Simulation summary

[DFT (r2SCAN)] La-Ni-Zn compound LaNiZn4 (P-6m2): unscreened plasma energy of free electrons = 4.62 eV, least unscreened plasma energy over polarisations = 4.33 eV, lowest plasmon = 12.25 eV, plasmonic quality −ε1/ε2 at 633 nm = 0.08, sunlight absorbed by an opaque piece = 37 %, daylight through a 10 nm film = 23 %